Calculated properties

CaMgPt2Al (100) (space group No. 119), film thickness 12.3 Å / LDA / electron work function: 3.89 eV
nickel diantimonide (001) (space group No. 205), film thickness 12.4 Å / PBEsol / electron work function: 3.99 eV
Sc4NS (space group C2/m), (010) surface, 10.0 Å film / BEEF-vdW / electron work function: 3.28 eV
La3BiS2 (11-20) (space group No. 164), film thickness 6.4 Å / r2SCAN+SOC / electron work function: 2.81 eV
CaScB4 (11-20) (space group No. 191), film thickness 7.9 Å / r2SCAN / electron work function: 3.31 eV
Fe3CoNi, (11-20) thin film, approx. thickness 7 Å, Ru instead of the outermost Fe / PBEsol (remark: doubtful) / electron work function: 4.58 eV
ScZrP2 (11-20) (space group No. 166), film thickness 7.4 Å / PBEsol / electron work function: 4.07 eV
HfPdSi (10-10) (space group No. 189), film thickness 13.2 Å / HSE06 / electron work function: 4.24 eV